crystal; space group; system; method; remark; surface energy [J/m²]
Ti3GaN; P4/mbm; (101) surface, 13.5 Å film; r²SCAN+SOC; doubtful: it includes the strain energy of another functional's geometry; 2.36
ditungsten boride; I4/mcm, tetragonal; (101) slab, film 7.2 angstroms in thickness; PBEsol; -; 3.70